Zr2TaFe6 in P-3m1 by r²SCAN => highest Γ-point phonon frequency without LO–TO splitting 359 cm^-1
tetragonal TiNb5Mn9Sn4Ge in I-4 by r²SCAN => highest Γ-point phonon frequency without LO–TO splitting 266 cm^-1
orthorhombic Li2Co2Rh2Ga5 in Cmcm by r²SCAN => highest Γ-point phonon frequency without LO–TO splitting 409 cm^-1
hexagonal MnRu3 in P63/mmc by r²SCAN => highest Γ-point phonon frequency without LO–TO splitting 237 cm^-1